crystal & symmetry & method & D(E) averaged from about 0.4 eV below to about 0.4 eV above EF [states/eV per atom] \\
\hline
monoclinic Mo5Si3 & C2/c, no. 15 & SOGGA & 0.636 \\